First-principles data

r2SCAN+rVV10 gives AuSbTe (space group P3m1) a reflectance (λ = 450 nm) of 82 %, a reflectance (λ = 550 nm) of 82 %, a reflectance (λ = 633 nm) of 83 % and a reflectance (λ = 650 nm) of 82 %.
r²SCAN gives Ga4Pd2Mg3 (space group C2/m) a reflectance (λ = 450 nm) of 68 %, a reflectance (λ = 550 nm) of 65 %, a reflectance (λ = 633 nm) of 64 % and a reflectance (λ = 650 nm) of 64 %.
r²SCAN gives ZnNi3Ca4 (space group Pmm2) a reflectance (λ = 450 nm) of 54 %, a reflectance (λ = 550 nm) of 53 %, a reflectance (λ = 633 nm) of 53 % and a reflectance (λ = 650 nm) of 53 %.
r²SCAN predicts that Zn2CaBa (space group Amm2) has a reflectance (λ = 450 nm) of 46 %, a reflectance (λ = 550 nm) of 59 %, a reflectance (λ = 633 nm) of 59 % and a reflectance (λ = 650 nm) of 61 %.